According to DFT-PBEsol, Y3AsTe2 (P-3m1) (+0.75% biaxial strain in the (0001) plane) (remark: without LO-TO splitting) has a highest-frequency Γ mode without LO–TO splitting of 210 1/cm. According to hybrid DFT (HSE06), Al3CuAg2 (Cmmm) (using the Ru2CuAl3 cell parameters) (remark: without LO-TO splitting) has a highest-frequency Γ mode without LO–TO splitting of 372 1/cm. According to hybrid DFT (HSE06), RuLaBa2O6 (P-1) (pressurized to 8 GPa) (remark: not the ground state; without LO-TO splitting) has a highest-frequency Γ mode without LO–TO splitting of 808 1/cm. According to DFT-PBEsol, ordered Ge0.2Si0.8C (I-4) (remark: without LO-TO splitting) has a highest-frequency Γ mode without LO–TO splitting of 843 1/cm. At the DFT (r2SCAN) level, B4P2AsSb (Amm2) (pressurized to 7.5 GPa) (remark: without LO-TO splitting) shows a highest-frequency Γ mode without LO–TO splitting of 797 1/cm. At the SevenNet-0+D3(BJ) (machine-learned potential) level, Ca3AlO4F (I4/mcm) (remark: without LO-TO splitting) shows a highest-frequency Γ mode without LO–TO splitting of 778 1/cm. According to PET-OMat-S (machine-learned potential), CdAg2GeS4 (I-42m) (remark: without LO-TO splitting) has a highest-frequency Γ mode without LO–TO splitting of 345 1/cm. At the PET-MAD-S 1.6 (machine-learned potential) level, Hf2Si (dihafnium silicide) (I4/mcm) (under uniaxial strain of -1% in the [110] direction) (remark: without LO-TO splitting) shows a highest-frequency Γ mode without LO–TO splitting of 324 1/cm. At the DFT-PBEsol level, InCd2NaSe3S (Cm) (using the NaCd2GaSe3S cell parameters) (remark: without LO-TO splitting) shows a highest-frequency Γ mode without LO–TO splitting of 325 1/cm. At the DFT-PBEsol level, Al4CO4 (aluminum tetraoxycarbide) (Cmc21) (under uniaxial strain of +0.75% in the [001] direction) (remark: without LO-TO splitting) shows a highest-frequency Γ mode without LO–TO splitting of 890 1/cm. According to DFT-PBEsol, Pb3CdSe4 (C2/m) (-1.5% biaxial strain in the (010) plane) (remark: without LO-TO splitting) has a highest-frequency Γ mode without LO–TO splitting of 154 1/cm. According to DFT (r2SCAN), ordered Mg0.4Hg0.4Zn0.2S (R3m) ((11-20)-plane biaxial strain: -2.25%, cell clamped out of plane) (remark: without LO-TO splitting) has a highest-frequency Γ mode without LO–TO splitting of 416 1/cm.